Simulation summary

crystal & symmetry & system & method & result \\
\hline
Nb3W3C5 & Cm & -1.6% biaxial strain in the (001) plane & r2SCAN & maximum distance from Nb to its first-shell neighbors 2.256 Å; out-of-plane strain ε$_⊥$ for the (001) orientation 1.264 % \\
AlNbO4 & Cmmm & +2% biaxial strain in the (001) plane & PBE & maximum distance from Nb to its first-shell neighbors 2.019 Å; out-of-plane strain ε$_⊥$ for the (001) orientation -0.934 % \\
Nb$_2$CoAlS$_2$ & Pm, No. 6 & -0.5% uniaxial strain parallel to [100] & PBE & maximum distance from Nb to its first-shell neighbors 2.797 Å; average lateral strain 0.119 % \\
NbRu$_3$Al$_2$ & Cmmm, No. 65 & +1.2% uniaxial strain parallel to [001] & PBEsol & maximum distance from Nb to its first-shell neighbors 2.646 Å; average lateral strain -0.337 % \\
ordered Hf$_{0.5}$Zr$_{0.5}$NbO$_4$ & Pmm2, No. 25 & -1% (001) biaxial strain & PBEsol & maximum distance from Nb to its first-shell neighbors 2.392 Å; out-of-plane strain ε$_⊥$ for the (001) orientation 0.666 % \\
Nb2MnSi6 & C222 & +2% biaxial strain in the (001) plane & PBE & maximum distance from Nb to its first-shell neighbors 2.779 Å; out-of-plane strain ε$_⊥$ for the (001) orientation -0.944 % \\
TaNbP2 & Pmm2 & -1% biaxial strain in the (010) plane & r2SCAN & maximum distance from Nb to its first-shell neighbors 2.533 Å; out-of-plane strain ε$_⊥$ for the (010) orientation 0.822 % \\
NbWMo & Fmm2, No. 42 & +1.2% (001) biaxial strain & PBEsol & maximum distance from Nb to its first-shell neighbors 2.792 Å; out-of-plane strain ε$_⊥$ for the (001) orientation -1.088 % \\
NbVO$_5$ & Pmn2$_1$, No. 31 & -2% uniaxial strain parallel to [010] & r2SCAN & maximum distance from Nb to its first-shell neighbors 1.946 Å; average lateral strain 0.339 % \\
VNbO4 & Cmmm & +1.6% biaxial strain in the (001) plane & PBEsol & maximum distance from Nb to its first-shell neighbors 2.020 Å; out-of-plane strain ε$_⊥$ for the (001) orientation -1.393 % \\
R-niobium pentoxide & - & +0.5% uniaxial strain parallel to [010] & PBEsol & maximum distance from Nb to its first-shell neighbors 2.181 Å; average lateral strain -0.151 % \\
ordered Hf$_{0.5}$Ti$_{0.5}$NbO$_4$ & Cmm2, No. 35 & +3% (010) biaxial strain & PBEsol & maximum distance from Nb to its first-shell neighbors 2.099 Å; out-of-plane strain ε$_⊥$ for the (010) orientation -1.179 % \\
AsNbO4 & Pna21 & +1.6% uniaxial strain along [001] & PBEsol & maximum distance from Nb to its first-shell neighbors 2.243 Å; average lateral strain -0.227 % \\
HfNbNO3 & P21 & -1.5% biaxial strain in the (001) plane & r2SCAN & maximum distance from Nb to its first-shell neighbors 2.214 Å; out-of-plane strain ε$_⊥$ for the (001) orientation 1.177 % \\
Ta$_2$Nb$_2$V$_2$C$_5$N & Pm, No. 6 & -2% (001) biaxial strain & PBEsol & maximum distance from Nb to its first-shell neighbors 2.171 Å; out-of-plane strain ε$_⊥$ for the (001) orientation 2.792 % \\
Nb$_5$MoN$_6$ & Amm2, No. 38 & - & PBE & maximum distance from Nb to its first-shell neighbors 2.237 Å \\
Nb3WO8 & Immm & - & PBEsol & maximum distance from Nb to its first-shell neighbors 2.074 Å \\
ZrNbMn & Imma, No. 74 & -1.6% uniaxial strain parallel to [001] & PBE & maximum distance from Nb to its first-shell neighbors 3.108 Å; average lateral strain 0.632 % \\
NbMoAs$_4$ & Cm, No. 8 & -1.2% uniaxial strain parallel to [010] & r2SCAN & maximum distance from Nb to its first-shell neighbors 3.336 Å; average lateral strain 0.300 % \\
NbCoCu & Imma, No. 74 & +1.2% uniaxial strain parallel to [001] & r2SCAN & maximum distance from Nb to its first-shell neighbors 2.979 Å; average lateral strain -0.400 % \\
TiW2NbC4 & Pmm2 & at 10 GPa & r2SCAN & maximum distance from Nb to its first-shell neighbors 2.247 Å; volumetric change -3.062 % \\
Ti$_5$NbN$_6$ & C2/m, No. 12 & +3% (001) biaxial strain & PBEsol & maximum distance from Nb to its first-shell neighbors 2.210 Å; out-of-plane strain ε$_⊥$ for the (001) orientation -1.674 % \\
ordered TiTa$_{0.5}$Nb$_{0.5}$N$_2$ & P2/m, No. 10 & at p = 8 GPa & PBE & maximum distance from Nb to its first-shell neighbors 2.194 Å; volumetric change -2.525 % \\
TiV$_2$NbO$_8$ & Pm, No. 6 & +1.5% uniaxial strain parallel to [001] & PBEsol & maximum distance from Nb to its first-shell neighbors 1.990 Å; average lateral strain -0.582 % \\